Computed values

| crystal | case | functional | remark | wave number (harmonic) [cm-1] |
|---|---|---|---|---|
| Si(100)-(2×1)-H phase with all dimers doubly occupied as H–Si–Si–H | band of the wag of CH2 bonded to C and N (mixed with the umbrella of CH3 bonded to C; one mode per cell) at the reacting site after the step Si-H* + Hf(NEtMe)4 → Si-NEtMe* + HfH(NEtMe)3, A_cell = 1.2 nm² | DFT-PBEsol | the product may have lower forms | 1315 |
| NH₂-terminated α-cristobalite SiO₂(101) (4.9 NH₂/nm²) | loss peak (mostly the scissor of NH2 bonded to Si; the lower in wavenumber of 2 such) in the infrared difference spectrum (after less before, reacting groups only, field normal to the surface, 20 cm-1 line width) of the step N-H* + HfCl4 → N-HfCl3* + HCl, A_cell = 1.6 nm² | r2SCAN+rVV10 | such values missed their lab check in r2SCAN+rVV10; one of several forms of this termination; the product may have lower forms | 1560 |